| Formula | Symmetry | System | Method | Remark | Result | experiment |
|---|---|---|---|---|---|---|
| trigonal TlSbTeO6 | #149 | point defect Xe_{i}^0, 27-site supercell, all Δμ = 0 relative to the elemental phases | HSE06 hybrid DFT | doubtful: it includes the strain energy of another functional's geometry | formation energy 3.03 eV | - |
| VNi2Al3 | P4/mmm | (110) surface, 7.8 Å film | DFT (PBEsol) | - | surface formation energy 1.96 J m⁻² | - |
| tetragonal CrZrBa2O6 | #139 | point defect V_{O}^0, calculated in a cell of 30 atoms | HSE06 hybrid DFT | - | total spin moment ms of the cell 8 Bohr magnetons; maximum local spin moment 2.432 Bohr magnetons | - |
| stibnite Sb2S3 | Pnma | - | rVV10 | - | calculated largest energy gap near the Fermi level 1.215 eV; calculated E_gap (HOMO-LUMO) 1.215 eV | band gap 1.7 eV (0 K) |
| tetragonal Al4NiY2Si2 | #139 | - | PET-OMat-S (machine-learned potential) | without LO-TO splitting | maximum zone-center phonon frequency (no LO-TO splitting) 375 cm⁻¹ | - |
| tetragonal Rb2Cs2OBr2 | #139 | point defect V_{Br}^0, calculated in a cell of 35 atoms | r2SCAN50 | - | calculated E_gap (HOMO-LUMO) 2.146 eV; total spin moment ms of the cell 1 Bohr magnetons; maximum local spin moment 0.013 Bohr magnetons | - |
| tetragonal Al5PdCo4 | #123 | (101)-oriented surface, slab thickness = 8.3 Å | BEEF-vdW | - | density of electronic states g(E) within roughly 0.2 eV on either side of the Fermi level 0.589 states/eV per atom; spin polarization around the Fermi energy -8.91 %; maximum local spin moment 1.478 Bohr magnetons | - |
| InSb2S4F | - | point defect As_{Sb} (5-fold site) in a sheet, sublattice concentration 1/8 | DFT (PBEsol) | doubtful | ionization energy 5.94 eV | - |
| monoclinic Al2Zn3Si3N8 | #6 | - | DFT (PBEsol) | - | enthalpy of formation -0.68 eV/atom | - |
| Pd3Rh2 | - | (0001) slab, roughly 11 Å in thickness, a {111} face of the cubic parent, outermost rhodium substituted with cobalt | DFT (PBEsol) | - | workfunction 4.92 eV | - |
| AgVO3 | Im-3 | - | PBEsol+DMFT | - | calculated VBM–CBM gap 0.00 eV | - |
| tetragonal NiCo4 | #87 | - | MEAM (force field) | - | wavenumber of the lowest-lying optical phonon at the Brillouin zone centre (negative if imaginary) 192.2 cm⁻¹ | - |
| cubic VCs2Br6 | #225 | point defect In_{V}, sublattice concentration 1/4 | HSE06 hybrid DFT | - | total spin moment ms of the cell 2 Bohr magnetons; maximum local spin moment 0.728 Bohr magnetons | - |
| rhombohedral Hf2CSe | #160 | (11-20)-oriented surface, slab thickness = 10.1 Å | r2SCAN+SOC | - | workfunction 3.85 eV | - |
| orthorhombic InZnSr3 | #63 | - | r2SCAN meta-GGA | - | cell parameter a 5.724 Å; unit-cell edge length b 22.22 Å; c 5.719 Å; crystallographic density Dx 4.046 g/cm3; nearest-neighbor distance averaged over all atoms 3.417 Å; shortest interatomic contact 3.398 Å | - |
| monoclinic TaCu2KSe4 | #6 | point defect O_{i}^0, calculated in a cell of 32 atoms | HSE06 hybrid DFT | - | calculated largest energy gap near the Fermi level 2.436 eV; calculated E_gap (HOMO-LUMO) 2.436 eV | - |
| monoclinic Ti6CN2O3 | #12 | (100)-oriented surface, slab thickness = 6.4 Å | r2SCAN+D3(BJ)-ATM | - | workfunction 2.32 eV | - |
| La4Au2Ag3 | P-3m1 | (10-10) surface, 8.8 Å film | BLYP | - | calculated VBM–CBM gap 0.00 eV | - |
| InAg | - | (100) slab, ≈13-Å-thick layer with the outermost In substituted by Al, indices in the ordered crystal's lattice basis | r2SCAN meta-GGA | - | workfunction 4.32 eV | - |
| In5GaAs6 | P3m1 | - | r2SCAN0 | - | calculated largest energy gap near the Fermi level 1.211 eV; calculated E_gap (HOMO-LUMO) 1.211 eV | - |
| V3PtN | C2/m | (100) surface, 8.8 Å film | r2SCAN meta-GGA | - | surface formation energy 2.67 J m⁻² | - |
| InGaS3 | P61 | neutral S vacancy (site 2 of 3), 30-atom cell, from the pure elements | DFT (PBEsol) | - | formation energy 2.00 eV | - |
| orthorhombic AlLa2Si | #26 | (010)-oriented surface, slab thickness = 12.1 Å | HSE06 hybrid DFT | doubtful: it includes the strain energy of another functional's geometry | surface formation energy 1.15 J m⁻² | - |
| orthorhombic calcium zirconium trioxide | #63 | (010)-oriented surface, slab thickness = 10.3 Å | rigid-ion Morse (force field) | - | surface formation energy 1.89 J m⁻² | - |
| orthorhombic Mo11Ti | #65 | - | EAM (force field) | - | mean atomic volume 15.8 A^3/atom | - |
| rhombohedral CuPtO2 | #166 | - | r2SCAN meta-GGA | - | density of electronic states g(E) within roughly 0.4 eV on either side of the Fermi level 0.788 states/eV per atom | - |
| rhombohedral BiSr2I | #166 | (11-20)-oriented surface, slab thickness = 7.3 Å | HSE06 hybrid DFT | - | surface formation energy 0.55 J m⁻² | - |
| tetragonal PdGdSb2 | #129 | (100)-oriented surface, slab thickness = 8.8 Å | HSE06 hybrid DFT | doubtful: it includes the strain energy of another functional's geometry | surface formation energy 0.94 J m⁻² | - |
| orthorhombic GaAu2Mn | #47 | - | r2SCAN meta-GGA | - | density of electronic states g(E) within roughly 0.4 eV on either side of the Fermi level 0.371 states/eV per atom; maximum local spin moment 4.241 Bohr magnetons | - |
| orthorhombic Sn3Pd2Mg8 | #65 | (100)-oriented surface, slab thickness = 4.3 Å | DFT (PBEsol) | - | surface formation energy 0.62 J m⁻² | - |
| orthorhombic copper indium disulfide | #62 | - | HSE06 hybrid DFT | - | calculated minimum direct energy gap 1.401 eV | CuInS2 (chalcopyrite, I-42d): band gap 1.5 eV |
| monoclinic digallium tetraiodide | #5 | (100)-oriented surface, slab thickness = 16.5 Å | r2SCAN meta-GGA | - | E_vac − E_CBM 3.84 eV | - |